DFT results

HSE run on C-type yttrium oxide, defect pair of substitutional nitrogen on the oxygen site and a hydrogen interstitial defect, charge +1, spin 1/2, about C1 symmetry, nucleus: H with 1 N at 1.04 Å and 3 Y at 2.43 to 2.66 Å, part of the defect, 1.04 Å from the atom with the most spin (remark: this charge is never the stable one) finished: isotropic ¹H hyperfine coupling a = -45.3 MHz, axial ¹H hyperfine coupling b (A∥ = a + 2b) = 24.7 MHz, net spin on the atom (in its Voronoi cell) = 0.047 electrons, net s spin on the atom (in its PAW sphere) = -0.011 electrons, net p spin on the atom (in its PAW sphere) = 0.007 electrons
r2SCAN with half a core hole run on amorphous Ga2O3, O atom (neighbours Ga at 1.86 Å (which has 4 O), Ga at 1.87 Å (4 O), Ga at 1.92 Å (4 O); 2.07 Å from the defect) at an O vacancy (charge +2; the missing O was bonded to 3 Ga; nearest metals Ga at 2.1 Å, Ga at 2.2 Å, Ga at 3.0 Å, Ga at 3.1 Å and Ga at 3.3 Å), 1 eV broadening, energy scale calibrated to ZnO's measured peak (remark: not checked against measurements; a learned potential made the glass) finished: peak cross-section of the O K-edge absorption (1st of 3 peaks) = 1.06 Mb, peak cross-section of the O K-edge absorption (2nd of 3 peaks) = 1.15 Mb, peak cross-section of the O K-edge absorption (3rd of 3 peaks) = 0.91 Mb
r2SCAN+rVV10 on rescaled r2SCAN geometries run on Ru2Al3 in I4/mmm, Ar trapped at a vacancy of Al, the lowest of the inequivalent Al sites, Ar next to 5 Ru and 9 Al (remark: not checked against measurements; the small cell strains the interstitial, raising its energy) finished: binding energy of interstitial Ar to the vacancy (positive if they attract, without zero-point energy) = 5.54 eV, binding energy of interstitial Ar to the vacancy (positive if they attract, with zero-point energy from r2SCAN) = 5.56 eV
ωB97M-V//ωB97X-D3(BJ) run on gas-phase dissociation Pd(OH)(hfac)⁻ → Pd(hfac) + OH⁻, hfac: hexafluoroacetylacetonato (remark: not checked against measurements) finished: dissociation energy at 0 K = 3.42 eV
harmonic transition-state theory on rev-vdW-DF2 run on dissociation of adsorbed Mo(OH)Cl4 into adsorbed MoCl4 and OH on the Si-terminated Mo5Si3(110) surface (remark: this method missed its lab check on barriers; a bond is so stretched that an adsorbate may be little more than its pieces) finished: log10 of the backward rate constant in s⁻¹ (300 °C, per site at unit coverages) = 6.4
r2SCAN on r2SCAN+rVV10 geometries run on fluorinated wurtzite ZnO(10-10) with 11.9 F per nm², surface O atom (bonded to 2 Zn, and to Ti of the adsorbate; 1.6 Å below the adsorbate-free surface's top heavy atom) beside reacted TiCl4 (split into Cl3Ti (on F, O and Zn) and Cl (on Zn)), coverage 0.75 per nm² (remark: the surface is metastable, as it has a lower form; other products may be lower) finished: Bader charge of O (ground state) = -1.16 e, Bader charge of O (with the core hole, counting its charge) = -0.75 e
optB88-vdW//rev-vdW-DF2 run on surface reaction HCOOH* → COOH* + H* over Ru(0001) in the presence of 2.5 adsorbed acac groups per nm², 1.59 nm² cell, acac: acetylacetonate (remark: not checked against measurements) finished: reaction energy (each species adsorbed separately) = -0.90 eV
r2SCAN with HSE06 band edges run on YAl3N4 in Cm, Cd on Al's site, an ordered alloy, on the 2a site with 4 N neighbours at a mean 1.96 Å (remark: a further charge may be stable; this method missed its lab check) finished: highest stable charge = 0.00 e, lowest stable charge = -1 e
r²SCAN run on a-InGaO (In:Ga = 3:1), O atom (bonded to 3 In; 3.54 Å from the defect) at an O vacancy holding one H (charge +1; as H on metal; the missing O was bonded to 3 In and 1 Ga; nearest metals In at 2.1 Å, Ga at 2.2 Å, In at 2.2 Å, In at 2.5 Å and In at 3.4 Å) (remark: such values missed their lab check; a learned potential made the glass) finished: quadrupole coupling C_Q of ¹⁷O = 4.23 MHz, field-gradient asymmetry η = 0.44
HSE run on As vacancy near the Al2O3/Ga-terminated GaAs(001) interface, 1.7 Å into the GaAs from interface 1, the upper cation-terminated (001) face of GaAs against Al2O3 (remark: one site in one model; one charge is only metastable; the defect moves or rebonds away from this site; includes a wider rearrangement of the stack; a lower state of another sort isn't counted; this method missed its lab check) finished: transition level above valence band of GaAs (+2/+1) = -0.11 eV
r²SCAN run on Ge in Fd-3m, ordered alloy with P on 1 of 16 Ge sites, neutral Ge15P cell of symmetry R3m finished: mean lattice constant a (of the host's cell) = 5.682 Å
RPBE//rev-vdW-DF2 run on reaction Mo((CH3)3CNH)((CH3)3CN)N* + H* → Mo((CH3)3CN)N* + (CH3)3CNH2* on Mo/N-terminated β-Mo2N(001) (remark: the barrier may be far too high, as the path may not begin at the reactant's lowest pose; only an estimate, as no saddle converged) finished: activation barrier from the separately adsorbed reactants = 1.71 eV
HSE run on baddeleyite-type hafnium oxide, defect pair of substitutional calcium on the hafnium site and substitutional nitrogen on the oxygen site, charge 0, spin 1/2, on the O site with 3 Hf at a mean 2.08 Å, about C1 symmetry, nucleus: O with 4 Hf at 2.15 to 2.27 Å, 3.6 Å from the atom with the most spin finished: isotropic ¹⁷O hyperfine coupling a = -2.68 MHz, axial ¹⁷O hyperfine coupling b (A∥ = a + 2b) = -0.90 MHz, quadrupole coupling eQVzz/h of ¹⁷O = -0.84 MHz, field-gradient asymmetry η = 0.35, net spin on the atom (in its Voronoi cell) = 0.004 electrons, net p spin on the atom (in its PAW sphere) = 0.003 electrons
optB88-vdW//rev-vdW-DF2 run on C–C bond cleavage (C2* → 2 C*) on the Al-terminated (10-11) surface of Ni2Al3 (remark: not checked against measurements) finished: reaction energy (each species adsorbed separately) = -1.32 eV
RPBE run on Ni diffusion in Cu (bulk) (remark: the same calculation in r2SCAN missed its lab check) finished: migration barrier of the pair of substitutional Ni and a vacancy on Cu sites = 0.99 eV
r2SCAN on HSE06 geometries run on HfSiO4 (hafnium silicate) in I4_1/amd, defect pair of substitutional boron on the silicon site and substitutional nitrogen on the oxygen site, charge -1, spin 1/2, about Cs symmetry, nucleus: Si with 4 O at 1.62 to 1.63 Å, 4.12 Å from the atom with the most spin (remark: the isotropic part lacks core polarization) finished: isotropic ²⁹Si hyperfine coupling a = 1.17 MHz, axial ²⁹Si hyperfine coupling b (A∥ = a + 2b) = -0.20 MHz
HSE06 on r2SCAN+rVV10 geometries run on antipolar orthorhombic (Pbca) ZrO2 with Sc on 12.5% of the cation sites and compensating vacancies on 3.12% of the O sites, clamped to the polar phase's (001) plane at +2% biaxial strain, in its own lowest orientation, one quasi-random Zr28Sc4O62 cell (remark: not checked against measurements; the polar phase is strongly distorted) finished: highest filled level relative to the polar Pca21 film's (aligned at the anions) = -0.08 eV, lowest empty level relative to the polar Pca21 film's (aligned at the anions) = -0.04 eV
r²SCAN run on amorphous multicomponent oxide with In, Ga and Zn cations in a mole ratio of 3:1:1, O atom (bonded to 2 In and 1 Ga; 2.93 Å from the defect) at an O vacancy holding one H (charge +1; as H on metal; the missing O was bonded to 2 In and 1 Ga; nearest metals Ga at 1.8 Å, In at 2.1 Å, In at 2.6 Å, In at 3.2 Å and In at 3.7 Å) (remark: such values missed their lab check; a learned potential made the glass) finished: quadrupole coupling C_Q of ¹⁷O = 5.92 MHz, field-gradient asymmetry η = 0.19
harmonic transition-state theory on r2SCAN+rVV10//rev-vdW-DF2 run on surface reaction MoCl5* + Si* → MoCl4* + SiCl* on tetragonal MoSi2(110) with a mixed Mo/Si surface termination (remark: the same calculation in rev-vdW-DF2 missed its lab check on barriers) finished: log10 of the forward rate constant in s⁻¹ (200 °C, per site at unit coverages) = 4.6, log10 of the forward rate constant in s⁻¹ (300 °C, per site at unit coverages) = 6.0, log10 of the forward rate constant in s⁻¹ (400 °C, per site at unit coverages) = 7.1, log10 of the backward rate constant in s⁻¹ (300 °C, per site at unit coverages) = 3.2
HSE06-D3(BJ)//r2SCAN+rVV10 run on clean InN(0001) with a 2×2 In-adatom reconstruction, reaction B(C2H5)3(g) → B(C2H5)2* + C2H5* (dissociative adsorption; B(C2H5)2 goes to the In adatom and C2H5 to the In rest atom) at an adatom and the nearest rest atom (bare In and bare In), 1.30 nm² cell (remark: not checked against measurements) finished: reaction energy (from the separated reactants to the product) = -0.17 eV
r2SCAN molecular dynamics run on AlN(0001) with 3/4 ML OH and 1/4 ML H2O on the Al top layer, recoil ejection of N from the surface, kick along the outward normal to the N atom, which has 4 N-Al bonds to the surface and lies 2.87 Å below the highest atom, 1.00 nm² cell at 0 K, one trajectory after a recoil of 16.32 eV finished: force pulling the N back (at 3.66 fs) = 5.03 eV/Å, force pulling the N back (at 7.65 fs) = 7.24 eV/Å, force pulling the N back (at 11.51 fs) = 10.55 eV/Å, force pulling the N back (at 17.58 fs) = 3.93 eV/Å, force pulling the N back (at 25.24 fs) = 1.54 eV/Å, force pulling the N back (at 33.28 fs) = 1.07 eV/Å
harmonic transition-state theory on optB88-vdW//rev-vdW-DF2 run on the reaction AlH(CH3)2* → AlH(CH3)* + CH3* on Al/Rh-terminated RhAl(110) precovered with 5.9 Cl per nm², 1.01 nm² cell (remark: the same calculation in rev-vdW-DF2 missed its lab check on clean surfaces' barriers; a bond is so stretched that an adsorbate may be little more than its pieces; the layer rearranges into a higher form than its reference, and a lower one may exist; it may split as it lands; no saddle, and the path may rise further) finished: log10 of the forward rate constant in s⁻¹ (200 °C) = 8.9, log10 of the forward rate constant in s⁻¹ (300 °C) = 9.5, log10 of the forward rate constant in s⁻¹ (400 °C) = 9.9
r²SCAN run on C-segregated W(001)/TiN(001) coincidence interface, one solute atom per 0.80 nm², matched at 8:9 surface cells, rotated by 45°, TiN strained by -0.2% and -0.2% (remark: this method missed its lab check; an idealized interface, with no sites tried inside the TiN) finished: Rice-Wang change in the work of separation per solute atom (negative if embrittling) (solute on the W fracture surface) = -1.16 eV, change in the work of separation per area (solute on the W fracture surface) = -0.23 J/m²
PBE0-D3(BJ) on r2SCAN+rVV10 geometries run on porous organosilicate glass (SiCOH) with two methyl groups to three Si (modelled as Si27C18O45H54), reaction Si-CH3 + HBr → Si-Br + CH4 of one molecule with one Si-CH3 bond, at one 1.84 Å bond picked for a low product, with the attacked Si bonded to 3 O and 1 C, and the leaving C to 3 H and 1 Si at angles of 110°, 111° and 111° to the bond (remark: the glass is a bond-switching model) finished: calculated gap of the cell at Γ (before the molecule comes) = 7.77 eV, calculated gap of the cell at Γ (with the molecule beside it, before it reacts) = 7.63 eV, calculated gap of the cell at Γ (at the transition state) = 4.63 eV, calculated gap of the cell at Γ (in the product) = 7.43 eV